DFT results

cubic VIr₃ (100) on a cubic SrO (100) substrate by r²SCAN+rVV10 with HSE06 band edges (remark: this method failed a lab check: a barrier's change between two metals on one substrate) -> Ec − EF at the interface 0.60 eV, EF − Ev at the interface 4.17 eV
RhBi/α-Ga₂O₃ (0001) interface by r²SCAN with HSE06 band edges (remark: this method failed its lab check) -> Ec − EF at the interface 1.24 eV, EF − Ev at the interface 3.38 eV
Nb₃Ir/diamond (110) interface by r²SCAN with HSE06 band edges (remark: this method failed its lab check) -> Ec − EF at the interface 4.32 eV, EF − Ev at the interface 0.98 eV
tetragonal TaMoN (001) on a cubic ScNiSb (100) substrate by r²SCAN+rVV10 with HSE06 band edges (remark: this method failed a lab check: a barrier's change between two metals on one substrate) -> Ec − EF at the interface 0.26 eV, EF − Ev at the interface 0.10 eV
SiₓHf₁₋ₓO₂ (x = 0.8)/1L-WSe₂ stack by r²SCAN with hybrid band edges (remark: a learned potential made the glass; this method failed its lab check) -> Ec(Si₀.₈Hf₀.₂O₂) - Ec(WSe₂) 2.256 eV, Ev(WSe₂) - Ev(Si₀.₈Hf₀.₂O₂) 4.937 eV
Sc₃Si₅/Si (111) interface, with segregated Al by r²SCAN with HSE06 band edges (remark: this method failed its lab check) -> Ec − EF at the interface 0.41 eV, EF − Ev at the interface 0.71 eV
Y₅Sn₃/3C-SiC (001) interface by r²SCAN with HSE06 band edges (remark: this method failed its lab check) -> Ec − EF at the interface 0.45 eV, EF − Ev at the interface 1.77 eV
WSi2 on Si(001), with segregated Ag by r²SCAN with HSE06 band edges (remark: this method failed its lab check) -> Ec − EF at the interface 0.46 eV, EF − Ev at the interface 0.66 eV
I4/mmm In(101) on Pnma YScO3(001) by r²SCAN+rVV10 with HSE06 band edges (remark: this method failed a lab check: a barrier's change between two metals on one substrate) -> Ec − EF at the interface 2.93 eV, EF − Ev at the interface 3.37 eV
RhSn₂/GaN (101̄0) interface by r²SCAN with HSE06 band edges (remark: this method failed its lab check) -> Ec − EF at the interface 1.26 eV, EF − Ev at the interface 1.90 eV
Zr₃Si₂/Si (111) interface, with segregated Be by r²SCAN with HSE06 band edges (remark: this method failed its lab check) -> Ec − EF at the interface 0.25 eV, EF − Ev at the interface 0.87 eV
tetragonal Nb₃Si₂ (110) on a monoclinic V₂O₅ (001) substrate by r²SCAN+rVV10 with HSE06 band edges (remark: this method failed a lab check: a barrier's change between two metals on one substrate) -> Ec − EF at the interface 0.26 eV, EF − Ev at the interface 2.57 eV
hexagonal ZrNi₃ (101̄0) on a rhombohedral YOF (0001) substrate by r²SCAN+rVV10 with HSE06 band edges (remark: this method failed a lab check: a barrier's change between two metals on one substrate) -> Ec − EF at the interface 2.23 eV, EF − Ev at the interface 4.43 eV
tetragonal TiAl (001) on an orthorhombic Ba₂PdF₆ (100) substrate by r²SCAN+rVV10 with HSE06 band edges (remark: this method failed a lab check: a barrier's change between two metals on one substrate) -> Ec − EF at the interface 1.25 eV, EF − Ev at the interface 2.78 eV
Fm-3m Fe3Si(110) on P21/c LaTaO4(100) by r²SCAN+rVV10 with HSE06 band edges (remark: this method failed a lab check: a barrier's change between two metals on one substrate) -> Ec − EF at the interface 0.60 eV, EF − Ev at the interface 4.39 eV
V₃Rh/SiGe (001) interface by r²SCAN with HSE06 band edges (remark: this method failed its lab check) -> Ec − EF at the interface 0.61 eV, EF − Ev at the interface 0.43 eV